First-principles data

1. trigonal mercuric oxide [P3221, No. 154], N_O, -0.75% biaxial strain in the (0001) plane, 1/12 doping: MACE-MPA-0+D3(BJ) (machine-learned potential) substitutional energy 3.66 eV
2. (001)-oriented monoclinic AlGaO3 surface, 22.2 Å thin film: HSE06@PBE conduction band minimum below the vacuum level 4.26 eV
3. MnFe2Si [Fm-3m], (110) surface, 7.8 Å film: DFT-LDA (remark: doubtful) work function 5.12 eV
4. hexagonal boron nitride [P-6m2, No. 187], freestanding sheet, 4L: DFT-LDA (remark: doubtful) CBM effective mass 0.51 m_e